At the r²SCAN+U level, rubidium sodium molybdenum fluoride (RbNa2MoF6) [Pnnm, #58] shows a Js of 0.22 T.
At the r²SCAN+rVV10 level, C14H14O2S [Pc, #7] shows a shear modulus of 6.0 GPa, an elastic modulus of 15.3 GPa, a Poisson's ratio (μ) of 0.27, a ρ of 1.45 g/cc, a K of 11.0 GPa and a Ranganathan–Ostoja-Starzewski anisotropy index of 0.33.
According to r²SCAN+rVV10, C12H14N2O10U [P-1, #2] has an electron DOS mass mde of 26 m₀, an effective DOS Nc (T = 300 K) of 3.3e+21 per cm³, a CB1–CB2 separation of 0.00 eV, a hole effective mass of 14 m₀, an effective hole mass for density of states calculations of 9.2 m₀ and a hole effective density of states (Nv) at 300 K of 7e+20 per cm³.
At the HSE06 level, gallosilicate sodalite Ga3Na4Si3O12Cl shows a calculated smallest valence-to-conduction band separation at the same k-point of 6.02 eV and a calculated SOC-corrected band gap of 6.02 eV.
According to r2SCAN, CaY2SnC [P4/mmm] has an average Bader charge of Ca of 1.33 e, an average Bader charge of Y of 1.65 e, an average Bader charge of Sn of -2.30 e and an average Bader charge of C of -2.34 e.
According to r2SCAN, the Zr-Cu-In compound Zr4Cu2In5 [P2/m, #10] has a resistivity–mean free path product along the worst axis of 46.5 ×10⁻¹⁶ Ω m².
According to r²SCAN+U, Ta2Co2LaSr3O12 [Pm, #6] has an average volume per atom of 13 A^3/atom.
According to r2SCAN, calcium indium silicide (Ca4InSi3) [Pmm2, #25] has an average volume of calcium atoms by Bader partitioning of 15.4 Å³, an average volume of indium atoms by Bader partitioning of 38.2 Å³ and an average volume of silicon atoms by Bader partitioning of 35.0 Å³.
According to r2SCAN, the Fe-Ni-Rh compound Fe2Ni3Rh [Cmmm, #65] has an average volume per atom of 12 A^3/atom.
According to r2SCAN, calcium lanthanum ruthenium oxide (Ca2LaRuO6) [P21/c, #14] has an effective mass of electrons of 5.00 m₀.
At the r2SCAN level, the Y-Fe-Ir compound YFeIr [Imma, #74] shows a Js of 0.60 T and a spin polarisation P(EF) of -30 %.
According to r2SCAN, the V-Zn compound V6Zn7 [R-3m, #166] has an average volume per atom of 14 A^3/atom.
According to r2SCAN, Hf6NS [R-3, #148] has an unscreened intraband plasma energy of 2.38 eV, a minimum Drude plasma frequency over polarization directions of 2.13 eV, a position of the lowest plasmon resonance of 16.68 eV, an absorptance averaged over the solar spectrum in the opaque limit of 47 %, a visible light transmittance of a 10 nm film of 24 % and a spectral width of the indefinite-permittivity range of 0.00 eV.
At the r2SCAN level, scandium rhodium aluminum germanide (Sc3RhAl3Ge2) [P-62m, #189] shows an E_form of -0.9 eV per atom.
According to r2SCAN, potassium iridium oxide (K4IrO5) [I4, #79] has an average volume of potassium atoms by Bader partitioning of 19.7 Å³, an average volume of iridium atoms by Bader partitioning of 13.6 Å³ and an average volume of oxygen atoms by Bader partitioning of 16.3 Å³.
According to r2SCAN, Rh4PdPt5 [P4/mmm] has an E_form of 0.0 eV per atom.
According to r2SCAN, lanthanum gold zinc germanide (La3Au2Zn2Ge4) [Immm, #71] has an unscreened intraband plasma energy of 2.81 eV, a minimum Drude plasma frequency over polarization directions of 1.87 eV, a position of the lowest plasmon resonance of 13.18 eV, an absorptance averaged over the solar spectrum in the opaque limit of 48 %, a visible light transmittance of a 10 nm film of 22 % and a spectral width of the indefinite-permittivity range of 0.00 eV.
According to r2SCAN, PrBiCu2O2S2 [P4mm] (remark: 4f levels left out) has an energy above hull (E_hull) of 0.0 meV/atom, a ρ of 7.28 g/cc and an E_form (SOC) of -1.421 eV per atom.
At the r²SCAN+rVV10 level, Y2AsTe [P63/mmc, #194] shows a shear modulus of 48.6 GPa, an elastic modulus of 120 GPa, a Poisson's ratio (μ) of 0.24, a ρ of 5.91 g/cc, a K of 75.9 GPa and a Ranganathan–Ostoja-Starzewski anisotropy index of 0.29.
According to r2SCAN, the Sc-Ta-Fe compound ScTa2Fe3 [P4/mmm, #123] has an unscreened intraband plasma energy of 3.22 eV, a position of the lowest plasmon resonance of 19.44 eV, an absorptance averaged over the solar spectrum in the opaque limit of 44 %, a visible light transmittance of a 10 nm film of 19 % and an average interband dielectric loss factor ε″ over the 800–2500 nm band of 33.
According to r²SCAN+rVV10, cesium rubidium magnesium bromide (CsRbMgBr4) [P21/m, #11] has an E_form of -1.9 eV per atom.
According to r²SCAN+rVV10, TlCsIBr [R3m, #160] has an in-plane electron effective mass m*ab of 0.35 m₀ and an electron effective mass along the c axis of 0.54 m₀.
According to r2SCAN, the Mg-Rh-Ag compound Mg5Rh2Ag [Pbam, #55] has an E_form of -0.3 eV per atom.
At the r2SCAN level, the La-Au-In compound La2AuIn2 [C2/m, #12] shows an average volume of lanthanum atoms by Bader partitioning of 25.6 Å³, an average volume of gold atoms by Bader partitioning of 30.2 Å³ and an average volume of indium atoms by Bader partitioning of 30.9 Å³.